Simulation summary

compound; symmetry; theory; remark; B0 [GPa]; experiment
Co₄Nb₅W; P4/mmm, tetragonal; r2SCAN; -; 221; -
Fe2AlSi; P4/mmm; HSE06; -; 239; -
HgZr₄; C2/m, monoclinic; PET-OMat-S (machine-learned potential); -; 86; -
As; Pm3̄m, cubic; HSE06+D3(BJ); doubtful; 97; As (R-3m): bulk modulus = 59 GPa
AsBi₂S₆SbSe₂; P1, triclinic; PET-MAD-S 1.6 (machine-learned potential); -; 15; -
CuCoSnTe4; Imma; r2SCAN; -; 61; -
CuPd₆; R3̄, rhombohedral; PBEsol; -; 199; -
AlNiRu₂; P4/mmm, tetragonal; PET-OMat-S (machine-learned potential); -; 223; -
CoH₆K₂Ni; P3̄m1, trigonal; MACE-MPA-0 (machine-learned potential); -; 31; -
Cr₅Mo₆Nb; Immm, orthorhombic; PET-OMat-S (machine-learned potential); -; 229; -
TiPd2In; P4/mmm; r2SCAN; -; 141; -
BaPtS₆Te; P312, trigonal; r2SCAN; -; 49; -
CH4N2Te; P21/c; r2SCAN+D3(BJ); -; 12; -
Ge₃Nb₂Si₃Ta; C2, monoclinic; SevenNet-l3i5 (machine-learned potential); -; 148; -
KSrHgSb; P-43m; r2SCAN; -; 24; -
Sr2MnWO6; P21/c; CHGNet 0.3.0 (machine-learned potential); not the ground state; 109; -
Ni3In; I4/mmm; PET-OMat-S (machine-learned potential); -; 156; -
In₃La₃Te₈Zr; R3̄m, rhombohedral; PBEsol; -; 26; -
Au₂InMg; Fm3̄m, cubic; PBEsol; -; 103; -
C₃MoSiTi; P3m1, trigonal; PET-OMat-S (machine-learned potential); doubtful: the cell is unstable against strain in DFT; 186; -
PuZn₂; Fd3̄m, cubic; MACE-MPA-0 (machine-learned potential); -; 74; -
SeSiY₂; R3̄m, rhombohedral; MACE-MPA-0 (machine-learned potential); -; 63; -
Rh₃Ta₂Y₂; R3̄m, rhombohedral; MACE-MPA-0 (machine-learned potential); -; 73; -
CsKPdSi2; P-6m2; vdW-DF-C09; -; 22; -